{"compound": "bare RuAl(110)", "system": "S atom (bonded to H and C, and to 2 Ru of the surface) of intact adsorbed BuSH, coverage 1.00 per nm²", "method": "RPBE ΔSCF on r2SCAN+rVV10 geometries", "remark": "its lab check passed, but had no case like this; at best metastable, as a reacted form is lower", "S 2p3/2 binding energy (referenced to the Fermi level, calibrated to one measured line) [eV]": 164.10}